DFT results

We ran HSE06+D3 on trigonal zirconium molybdate (space group P-3m1, trigonal) (+2% uniaxial strain parallel to [1-100]) and found that its mean ε_trans is -1.266 %.

When trigonal AlCu2GaO4 (space group P-3m1, trigonal) is calculated with LDA+U, the cell volume per atom is 10.3 A^3/atom.

We ran HISS on rhombohedral Al4CoPtRh2 (space group R-3m, rhombohedral) (+1% equibiaxial strain in (0001)) and found that its DOS near E_F (about ±0.2 eV) is 0.137 states/eV per atom, its spin polarisation of the electronic states near the Fermi level is 27.51 % and its maximum spin magnetic moment on a single atom is 1.697 μ_B.

We ran DFT (r2SCAN) on tetragonal CrRaS2 (space group P4/nmm, tetragonal) (alternating spin-up and spin-down (100) planes) and found that its maximum spin magnetic moment on a single atom is 3.434 μ_B and its E − E(FM start) is 13.02 meV per Cr atom.

When HgCdSeTe (space group P3m1) (+1.2% uniaxial strain along [1-100]) is calculated with PET-MAD-S 1.6 (machine-learned potential), the strain energy is 0.377 meV per atom and the tension-positive uniaxial stress is 0.369 GPa.

We ran DFT-LDA on PbZr5C3Ge3 (space group P3m1) (remark: doubtful: it includes the strain energy of another functional's geometry) and found that its enthalpy of formation is -0.01 eV atom⁻¹.

When rhombohedral ordered LuTe0.5S0.5 (space group R-3m, rhombohedral) is calculated with DFT-LDA, the DOS near E_F (about ±0.2 eV) is 0.343 states/eV per atom and the mean carrier speed at the Fermi energy is 3.989 10⁵ m/s.

In experiments on unstrained Cu2O (Pn-3m), the electron mass is 0.98 m_e. When cubic copper(I) oxide (space group Pn-3m, cubic) (shear strain of +6.75% between the [110] and [001] directions) is calculated with hybrid DFT (HSE06), the CBM effective mass is 0.88 mₑ.

When monoclinic Ce2GePd (space group P21/m, monoclinic) is calculated with DFT (PBEsol), the magnetic moment is 0.37 μB per atom.

We ran DFT (r2SCAN) on monoclinic ordered Ta0.5Nb0.5C (space group C2/m, monoclinic) (R-3m ordering) and found that its DOS near E_F (about ±0.4 eV) is 0.320 states/eV per atom and its energy relative to the Cm ordering is -0.135 meV per atom.

We ran hybrid DFT (HSE06) on monoclinic P8SiSn3Zn4 (space group C2, monoclinic) (+2.4% equibiaxial strain in (001)) and found that its cell volume per atom is 22.6 A^3/atom.

When Hf4VS8Te2 (space group P3m1) is calculated with optB86b-vdW, the DOS near E_F (about ±0.4 eV) is 0.329 states/eV per atom, the spin polarisation of the electronic states near the Fermi level is 39.89 % and the maximum spin magnetic moment on a single atom is 1.340 μ_B.

We ran r²SCAN0 on trigonal Hg3Mg2S6Zn (space group P3m1, trigonal) (0.5 GPa) and found that its theoretical smallest direct gap is 2.378 eV.

We ran hybrid DFT (HSE06) on K3NbO4 (space group I-42m) and found that its enthalpy of formation is -2.27 eV atom⁻¹.

We ran DFT (r2SCAN) on tetragonal calcium tin oxide (space group P4/mbm, tetragonal) and found that its enthalpy of formation is -2.46 eV atom⁻¹.

We ran DFT-LDA on monoclinic BiInS3Sb2Te3 (space group Pm, monoclinic) (remark: doubtful: it includes the strain energy of another functional's geometry) and found that its enthalpy of formation is -0.26 eV atom⁻¹.